Calculated properties

Task: estimate the AM05 result for zincblende InN.
Answer: energy relative to the wurtzite structure 11.91 meV/atom